[rev-vdW-DF2] surface-bound IrCl(CO)3 on IrSi (011) in the b < a < c axis setting, Si-terminated (remark: some starts fell apart, so it may be short-lived): d_min(Ir–Si), adsorbate Ir to surface Si = 2.31 angstrom, minimum Ir-Ir bond length between adsorbate and surface = 2.85 angstrom, d_min(C–Ir), adsorbate C to surface Ir = 1.99 angstrom, d_min(Cl–Si), adsorbate Cl to surface Si = 2.18 angstrom, d_max(Ir-C) within the adsorbate = 2.19 angstrom, d_max(C-O) within the adsorbate = 1.18 angstrom